When the (100) surface of CrIr2Rh (space group Ama2) (8.5 Å film) is calculated with DFT (r2SCAN), the work function φ is 5.1 eV.
We ran SOGGA on the (100) surface of NpAsS (space group P4/nmm) (3.8 Å film) and found that its work function φ is 4.3 eV.
When a tetragonal CuRhTi(110) slab (space group I4mm, tetragonal) (4.4 Å slab) is calculated with hybrid DFT (HSE06), the work function φ is 4.4 eV.
We ran BEEF-vdW on a monoclinic ZnNi8Ir2(100) slab (space group C2/m, monoclinic) (12.2 Å slab) (remark: doubtful) and found that its work function φ is 5.0 eV.
When a (100) surface slab of Co3Ru2 (t_film ≈ 11 Å, surface ∥ parent {211}_cubic) is calculated with DFT (r2SCAN) (remark: doubtful), the work function φ is 4.8 eV.
We ran DFT (r2SCAN) on a rhombohedral In6Cu7(10-11) slab (space group R-3m, rhombohedral) (8.9 Å slab) and found that its work function φ is 4.3 eV.
We ran HISS on a (010) surface slab of Ni2Pt (roughly 11 Å in thickness, outermost Ni sites occupied by Fe) and found that its work function φ is 4.5 eV.
We ran DFT (r2SCAN) on the (111) surface of CrCo3 (space group Pm-3m) (4.0 Å film) (remark: doubtful: the cells may be in different spin or electronic states, so their differences needn't come from the stated change) and found that its work function φ is 4.9 eV.
When a tetragonal Au2Pd2V(110) slab (space group I4/mmm, tetragonal) (3.9 Å slab) is calculated with DFT-PBEsol, the work function φ is 5.0 eV.
When an orthorhombic In3Ca2(100) slab (space group Fdd2, orthorhombic) (5.4 Å slab) is calculated with r2SCAN+rVV10+SOC, the work function φ is 3.5 eV.
We ran hybrid DFT (HSE06) on a (100) film of SnAs (about 8 Å thick, with In for the outermost Sn) (remark: doubtful) and found that its work function φ is 4.5 eV.
We ran WC on the (100) surface of VGa3 (space group I4/mmm) (9.2 Å film) and found that its work function φ is 4.6 eV.
We ran DFT (LDA) on a hexagonal Cu3YMg3(0001) slab (space group P63/m, hexagonal) (6.5 Å slab) and found that its work function φ is 3.4 eV.
We ran DFT-PBEsol on the (100) surface of CrRh (space group Cmmm) (8.6 Å film) and found that its work function φ is 4.8 eV.
We ran DFT (LDA) on a monoclinic InAuMgCa(110) slab (space group C2/m, monoclinic) (8.2 Å slab) and found that its work function φ is 4.0 eV.
When an orthorhombic Rh3ScY2(100) slab (space group Cmmm, orthorhombic) (9.4 Å slab) is calculated with vdW-DF3-opt1, the work function φ is 3.9 eV.
We ran DFT-PBEsol on an orthorhombic ZnAgSr2(010) slab (space group Amm2, orthorhombic) (4.5 Å slab) and found that its work function φ is 2.6 eV.
We ran DFT (LDA) on a tetragonal VNbTi(110) slab (space group P4/nmm, tetragonal) (4.5 Å slab) and found that its work function φ is 4.1 eV.
We ran DFT-PBEsol on the (11-20) surface of UPt (space group R-3m) (7.1 Å film) and found that its work function φ is 3.7 eV.
We ran DFT-PBEsol on a tetragonal WHfO4(110) slab (space group I41md, tetragonal) (4.8 Å slab) and found that its work function φ is 4.4 eV.
We ran optB88-vdW on the (11-20) surface of Cu3Al4 (space group R-3m) (4.2 Å film) and found that its work function φ is 4.3 eV.
We ran hybrid DFT (HSE06) on the (010) surface of BiMnSe3 (space group P21/m) (5.5 Å film) and found that its work function φ is 5.3 eV.
When a monoclinic ordered Ta0.5Nb0.5P(010) slab (space group Pc, monoclinic) (14.1 Å slab) is calculated with DFT (LDA), the work function φ is 4.1 eV.
When a rhombohedral Nb2CSb(11-20) slab (space group R-3m, rhombohedral) (9.8 Å slab) is calculated with r2SCAN+SOC, the work function φ is 4.0 eV.